First-principles data

LAK on r2SCAN geometries run on underdense amorphous InGaZnO4 of density 5.53 g/cm³, O atom (bonded to 1 In, 1 Ga and 1 Zn; 2.44 Å from the defect) at interstitial H (charge -1; as a hydroxyl; nearest metals In at 2.5 Å, In at 2.7 Å, Zn at 2.7 Å, In at 2.7 Å and In at 2.9 Å) (remark: such values missed their lab check; a learned potential made the glass; metals trap two of the electrons, and in HSE06 such forms are almost never as stable as charge +1; includes a lasting rearrangement of the glass) finished: quadrupole coupling C_Q of ¹⁷O = -4.91 MHz